Calculated properties

| Compound | Symmetry | Theory | ΔE$_f$ [eV atom⁻¹] |
|---|---|---|---|
| Mg$_4$Zn$_3$O$_7$ (magnesium zinc oxide) | No. 44 | hybrid DFT (HSE06) | -2.21 |